DFT results

compound; space group; system; functional; remark; result
InBNP; #156; -; rev-vdW-DF2; -; "average DOS within approximately ±0.2 eV of the Fermi level 0.204 states/eV per atom; Fermi velocity averaged over the Fermi surface 10.13 10⁵ m/s"
CuSbF4; #65; -; DFT-PBEsol; doubtful; average DOS within approximately ±0.2 eV of the Fermi level 0.372 states/eV per atom
K2ZrMoO6; P4/mmm; at 4 GPa; SCAN; -; average DOS within approximately ±0.2 eV of the Fermi level 0.106 states/eV per atom
Ge2SSe3; #156; -; DFT (LDA); -; average DOS within approximately ±0.2 eV of the Fermi level 0.258 states/eV per atom
Y2C2IBr; -; sheet, uniaxial strain εyy = +3%, y in-plane and ⊥ shortest lattice vector; DFT-PBE; doubtful: the k-mesh, or the interpolation on it, may be too coarse; average DOS within approximately ±0.2 eV of the Fermi level 0.333 states/eV per atom
AuGaSSe; #160; -; TPSS; -; "average DOS within approximately ±0.2 eV of the Fermi level 0.395 states/eV per atom; Fermi velocity averaged over the Fermi surface 6.031 10⁵ m/s"
Cd2SnSe3; P-3m1; -; DFT (LDA); -; average DOS within approximately ±0.2 eV of the Fermi level 0.119 states/eV per atom
TiTaSiGe; #25; under uniaxial strain of +2% in the [010] direction; DFT-r2SCAN; -; "average DOS within approximately ±0.2 eV of the Fermi level 0.472 states/eV per atom; elastic strain energy 1.578 meV per atom; tension-positive uniaxial stress 2.108 GPa"
Pt6Ge2Si; #174; -; DFT-r2SCAN; -; average DOS within approximately ±0.2 eV of the Fermi level 0.187 states/eV per atom
VNbO4; #115; lattice parameters set to AlNbO4 values; DFT-PBE; -; "average DOS within approximately ±0.2 eV of the Fermi level 0.196 states/eV per atom; spin polarization near the Fermi level 81.27 %; highest spin magnetic moment among all atomic sites 1.917 Bohr magnetons"
W2MoCrN4; #8; (100) in-plane biaxial strain of +0.75%; DFT-PBE; doubtful; "average DOS within approximately ±0.2 eV of the Fermi level 0.507 states/eV per atom; elastic strain energy 2.020 meV per atom; mean in-plane normal stress in the tension-positive convention 4.705 GPa"
CrAuZn2; #123; -; DFT-PBEsol; not the ground state; "average DOS within approximately ±0.2 eV of the Fermi level 0.465 states/eV per atom; Fermi velocity averaged over the Fermi surface 4.121 10⁵ m/s; spin polarization near the Fermi level -14.49 %; highest spin magnetic moment among all atomic sites 3.119 Bohr magnetons"